First-principles data

| compound | space group | case | theory | remark | result | lab value |
|---|---|---|---|---|---|---|
| La₂Ni₄P₃ | I4̄m2, No. 119 | - | LDA | - | average DOS within approximately ±0.2 eV of the Fermi level 0.303 states/eV per atom | - |
| PbAl₂S₄ | P4/nbm, No. 125 | - | r²SCAN | - | theoretical band gap 2.5 eV | - |
| Ta2Al | I41/amd | (001) surface, 6.5 Å film | v2-sregTM | - | average DOS within approximately ±0.2 eV of the Fermi level 0.765 states/eV per atom | - |
| WTiO4 | I-4m2 | N substituting for O (next to 2 Ti and 1 W), 12.5% N | PBEsol+DMFT | - | highest long-lived on-site d-electron moment in the paramagnetic (PM) phase 0.000 Bohr magnetons; largest instantaneous d-shell magnetic moment 1.256 Bohr magnetons | - |
| SrLa₄Te₅ | I4/mmm, No. 139 | - | GGA-PBEsol | - | formation energy per atom -1.6 eV atom⁻¹ | - |
| Pt₅GaAs | P4/mmm, No. 123 | neutral antisite Ga on the As sublattice (GaAs), supercell size: 28 atoms | r²SCAN | - | avg. 1NN radial relaxation around the defect (+ outward, − inward) 0.000 Å; displacement d_max of the most displaced host atom 0.016 Å | - |
| Co₃Ni₈ | C2/m, No. 12 | Zn incorporated on the Co sublattice (ZnCo) (next to 4 Co and 8 Ni), dopant: Zn, 16.7% | r²SCAN | - | average DOS within approximately ±0.4 eV of the Fermi level 0.976 states/eV per atom; spin polarization near E_F -70.42 %; net spin magnetic moment per cell 20.12 Bohr magnetons; highest spin magnetic moment among all atomic sites 1.980 Bohr magnetons | - |
| β-NaFeO2-type magnesium silicon nitride | - | Sn incorporated on the Si sublattice (SnSi), 1 in every 8 substituted | HISS | - | theoretical maximum gap around the Fermi energy 5.753 eV; theoretical ε(lowest unoccupied) − ε(highest occupied) 5.753 eV | undoped MgSiN2 (Pna21): band gap = 5.6 eV (X-ray emission and absorption) |
| IrCu3 | R-3m | (11-20) surface, 6.5 Å film | LDA | - | WF 4.8 eV | - |
| In₆Ga₂PtO₈ | Fm3̄m, No. 225 | Co incorporated on the In sublattice (CoIn), 1 in every 12 substituted | r²SCAN | - | substitution energy 2.3 eV | - |
| (112̄0) MgSc₂Au₄In surface | R3̄m, No. 166 | 4.7 Å thick | HSE | - | WF 4.1 eV | - |
| W₃CrB₄ | Imm2, No. 44 | - | SG4 | - | average DOS within approximately ±0.2 eV of the Fermi level 0.442 states/eV per atom | - |
| FePd₈CuNi | Cm, No. 8 | - | r²SCAN | doubtful | average DOS within approximately ±0.4 eV of the Fermi level 0.793 states/eV per atom | - |
| BaAu₂GaGe | I4̄m2, No. 119 | - | LAK | - | average DOS within approximately ±0.4 eV of the Fermi level 0.428 states/eV per atom | - |
| hexagonal dipalladium silicide | - | Mn incorporated on the Si sublattice (MnSi) (site 1 of 2), dopant: Mn, 5.56% | r²SCAN | - | a-axis lattice constant 6.482 Å; cell length c 3.516 Å; average distance from the impurity site to the 9 nearest atoms 2.575 Å; volume change per atom 0.799 % | - |
| Mo3Al8 | C2/m | Pb substituting for Al (site 4 of 4), 1 in 24 | HSE | - | substitution energy 3.4 eV | - |
| LaRuSn | C2/m, No. 12 | neutral Ru vacancy (VRu), supercell size: 36 atoms, reference: pure elements | GGA-PBEsol | - | defect formation enthalpy ΔH_f 0.2 eV | - |
| Sn₂PbTeO₄Br₂ | Amm2, No. 38 | - | MS2 | doubtful: it includes the strain energy of another functional's geometry | alloy formation enthalpy from the Amm2 parent compounds Pb₃TeO₄Br₂ and Sn₃TeO₄Br₂ 3.792 meV per atom | - |
| (112̄0) GaGeSb surface | R3̄m, No. 166 | 8.4 Å thick | r²SCAN | - | average distance from each atom to its closest neighbor 2.511 Å; slab thickness between the outermost nuclei 7.118 Å; shortest interatomic distance d_min 2.440 Å | - |
| V₅Ir | Cmmm, No. 65 | - | r²SCAN | - | average DOS within approximately ±0.2 eV of the Fermi level 0.732 states/eV per atom | - |
| YSc₂In₃N₆ | P4/mmm, No. 123 | neutral In vacancy (VIn) (site 1 of 2), supercell size: 48 atoms, reference: pure elements | r²SCAN | - | defect formation enthalpy ΔH_f 5.1 eV | - |
| HgZn₂S₂Te | P3m1, No. 156 | neutral antisite S on the Te sublattice (STe), supercell size: 24 atoms, reference: pure elements | r²SCAN | - | defect formation enthalpy ΔH_f -0.8 eV | - |
| Mg₂ZnBN₃ | P6₃/mmc, No. 194 | Li incorporated on the Zn sublattice (LiZn), 1 in every 6 substituted | optB88-vdW | doubtful | net spin magnetic moment per cell 0.200 Bohr magnetons; highest spin magnetic moment among all atomic sites 0.050 Bohr magnetons | - |
| Zn2PN3 | Cmc21 | Se substituting for N (next to 1 P), 1 in 18 | HSE | - | substitution energy 4.0 eV | - |